Benchmark for Mo2C (P-3m1)

Density: expt.: 9.06 g/cm³ (Mo2C type, hexagonal, x-ray) | calculated: r2SCAN meta-GGA 9.039 g/cm³; DFT (PBE) 8.97 g/cm³
Lattice constant a: expt.: 3.002 Å (Mo2C type, pseudohexagonal) | calculated: r2SCAN meta-GGA 3.052 Å; DFT (PBE) 3.058 Å
Lattice constant c: expt.: 4.729 Å (Mo2C type, pseudohexagonal) | calculated: r2SCAN meta-GGA 4.644 Å; DFT (PBE) 4.654 Å